Computed values

We ran DFT (LDA) on monoclinic MgPd2PtN3F3 (space group Pm) (remark: doubtful: it includes the strain energy of another functional's geometry) and found that its MgPt3N3F3–MgPd3N3F3 mixing energy (Pm endmembers as reference) is -72.11 meV/atom. When monoclinic MgPdPt2N3F3 (space group Pm) is calculated with DFT (PBEsol) (remark: doubtful: it includes the strain energy of another functional's geometry), the MgPt3N3F3–MgPd3N3F3 mixing energy (Pm endmembers as reference) is -52.25 meV/atom.